First-principles data

transition-state theory on r²SCAN+rVV10 predicts that MoO2Cl2 adsorbed on a full inhibitor layer of HCOOH (bound by HCOOH + OH* → CHO2* + H2O; 4.1 per nm²), less one molecule per cell, on amorphous SiO2 with 4.1 OH per nm² (1.45 nm² cell, gas at 10 Pa) (remark: not checked against measurements; one patch of a glass that a learned potential made; the slab has a lower form; with estimated vibrations) has a log10 of the equilibrium fractional coverage by the intact molecule, ignoring reactions (400 °C) of -6.2.
transition-state theory on rev-vdW-DF2//r²SCAN+rVV10 gives tetrakis(dimethylamido)hafnium adsorbed on a full inhibitor layer of acetylacetone (enol) (bound by Hacac + NH2* → C5H7O2* + NH3; 3.4 per nm²) on amorphous Si₃N₄ with 4.3×10¹⁴ cm⁻² NH₂ and 4.3×10¹⁴ cm⁻² NH (1.16 nm² cell, gas at 10 Pa) (remark: not checked against measurements; one patch of a glass that a learned potential made; the slab has a lower form; with estimated vibrations) a log10 of the equilibrium fractional coverage by the intact molecule, ignoring reactions (250 °C) of -11.9.
transition-state theory on r²SCAN+rVV10 gives acetylacetone (enol) adsorbed on amorphous TiO₂ surface with an OH density of 4.1 nm⁻² (1.46 nm² cell, gas at 10 Pa) (remark: not checked against measurements; one patch of a glass that a learned potential made) a log10 of the equilibrium fractional coverage by the intact molecule, ignoring reactions (250 °C) of -3.0.
transition-state theory on rev-vdW-DF2//r²SCAN+rVV10 gives MoCl5 adsorbed on a full inhibitor layer of 1,2,4-triazole (bound by triazole + OH* → C2H2N3* + H2O; 2.7 per nm²) on amorphous Al2O3 with 7.2 OH per nm² (1.11 nm² cell, gas at 10 Pa) (remark: not checked against measurements; one patch of a glass that a learned potential made; the slab has a lower form; with estimated vibrations) a log10 of the equilibrium fractional coverage by the intact molecule, ignoring reactions (400 °C) of -2.3.
transition-state theory on r²SCAN+rVV10 predicts that bis(ethylcyclopentadienyl)ruthenium adsorbed on a full inhibitor layer of hexanethiol (bound by HexSH → C6H13S* + ½ H2; 5.7 per nm²) on bare Ru(0001) slab (1.57 nm² cell, gas at 10 Pa) (remark: not checked against measurements; with estimated vibrations) has a log10 of the equilibrium fractional coverage by the intact molecule, ignoring reactions (250 °C) of -11.3.
transition-state theory on rev-vdW-DF2//r²SCAN+rVV10 gives tetrakis(dimethylamido)hafnium adsorbed on a full inhibitor layer of trimethylamine (bound by NMe3 → C3H8N* + ½ H2; 3.4 per nm²) on bare W(110) slab (1.48 nm² cell, gas at 10 Pa) (remark: not checked against measurements; with estimated vibrations) a log10 of the equilibrium fractional coverage by the intact molecule, ignoring reactions (250 °C) of -10.2.
transition-state theory on optB88-vdW//r²SCAN+rVV10 predicts that methoxo(methyl)bis(methylcyclopentadienyl)hafnium adsorbed on a full inhibitor layer of butylphosphonic acid (bound by BuPO3H2 + OH* → PC4H10O3* + H2O; 3.3 per nm²), less one molecule per cell, on amorphous HfO₂ surface with an OH density of 6.7 nm⁻² (1.19 nm² cell, gas at 10 Pa) (remark: not checked against measurements; one patch of a glass that a learned potential made; with estimated vibrations) has a log10 of the equilibrium fractional coverage by the intact molecule, ignoring reactions (250 °C) of -1.3.
transition-state theory on optB88-vdW//r²SCAN+rVV10 gives bis(ethylcyclopentadienyl)ruthenium adsorbed on a full inhibitor layer of 1,3-dimethylimidazol-2-ylidene (bound by IMe → C5H7N2* + ½ H2; 3.4 per nm²), less one molecule per cell, on clean TiN (100) facet (1.78 nm² cell, gas at 10 Pa) (remark: not checked against measurements; with estimated vibrations) a log10 of the equilibrium fractional coverage by the intact molecule, ignoring reactions (250 °C) of -4.0.
transition-state theory on rev-vdW-DF2//r²SCAN+rVV10 gives AlCl3 adsorbed on bare Cu(111) slab (0.88 nm² cell, gas at 10 Pa) (remark: this method missed its lab check on desorption) a log10 of the equilibrium fractional coverage by the intact molecule, ignoring reactions (250 °C) of -0.8.